At the r²SCAN level, near-interface O vacancy in SiO2/Si(110) (2.6 Å into the amorphous SiO2 from interface 1, total charge 0, reaction: Si-Si + a free H atom → Si• + H-Si, or a bridge of H) (remark: one path at one site in one model; only H's modes are counted, with one too many at the saddle; not checked against measurements) shows a zero-point energy correction to the forward activation energy, with hydrogen of 0.126 eV, a zero-point correction to the forward migration or reaction barrier for ²H of 0.089 eV, a ΔZPE of the reverse barrier with hydrogen of -0.049 eV, a zero-point energy correction to the reverse barrier for deuterium of -0.035 eV, a ΔZPE of reaction for H of 0.176 eV and a zero-point vibrational energy (ZPVE) correction to the energy of reaction, deuterium case of 0.124 eV.
At the r²SCAN level, a Ge dangling bond (backed by two Ge and one O) near the interface of HfO2 on Ge(001) (0.4 Å into the Ge from interface 2, the lower (001) face of Ge against HfO2, total charge 0, reaction: among the atoms of Ge-H + HF, a step that breaks Ge-H, O-Hf, Hf-O, O-H and Hf-F and forms Ge-F, Hf-O and H-H) (remark: one path at one site in one model; a more direct path may be much lower; an end point may not be fully relaxed; may include a change elsewhere in the stack; more than one step, with one saddle converged; the path dips below its start; only H's modes are counted; not checked against measurements) shows a zero-point energy correction to the forward activation energy, with hydrogen of -0.135 eV, a zero-point correction to the forward migration or reaction barrier for ²H of -0.095 eV, a ΔZPE of the reverse barrier with hydrogen of -0.028 eV, a zero-point energy correction to the reverse barrier for deuterium of -0.020 eV, a ΔZPE of reaction for H of -0.106 eV and a zero-point vibrational energy (ZPVE) correction to the energy of reaction, deuterium case of -0.075 eV.
According to r²SCAN, regular Si-O bond near the a-Hf0.5Zr0.5O2/a-SiO2 interface (1.5 Å into the amorphous SiO2 from interface 1, total charge 0, reaction: Si-O + H2 → Si-H + H-O) (remark: one path at one site in one model; only H's modes are counted; not checked against measurements) has a zero-point energy correction to the forward activation energy, with hydrogen of -0.003 eV, a zero-point correction to the forward migration or reaction barrier for ²H of -0.002 eV, a ΔZPE of the reverse barrier with hydrogen of -0.130 eV, a zero-point energy correction to the reverse barrier for deuterium of -0.092 eV, a ΔZPE of reaction for H of 0.127 eV and a zero-point vibrational energy (ZPVE) correction to the energy of reaction, deuterium case of 0.090 eV.
At the r²SCAN level, an O vacancy near the monoclinic-HfO2(001)/amorphous-SiO2 interface (2.2 Å into the amorphous SiO2 from interface 1, total charge 0, reaction: among the atoms of Si-Si + NH3, a step that breaks Si-Si and N-H and forms Hf-O, Hf-N, Hf-O, Si-O and Si-H) (remark: one path at one site in one model; a more direct path may be much lower; only H's modes are counted; not checked against measurements) shows a zero-point energy correction to the forward activation energy, with hydrogen of -0.180 eV, a zero-point correction to the forward migration or reaction barrier for ²H of -0.127 eV, a ΔZPE of the reverse barrier with hydrogen of -0.091 eV, a zero-point energy correction to the reverse barrier for deuterium of -0.065 eV, a ΔZPE of reaction for H of -0.088 eV and a zero-point vibrational energy (ZPVE) correction to the energy of reaction, deuterium case of -0.062 eV.